Computed values

crystal; symmetry; case; functional; largest local spin magnetic moment μ_spin [μB]; ΔE relative to the P-4m2 ordered structure (33% unlike pairs) [meV per atom]
tetragonal Pu₂SOF₂; P-4m2, no. 115; P-4m2 ordering, 100% unlike pairs; r²SCAN; 4.545; -188.4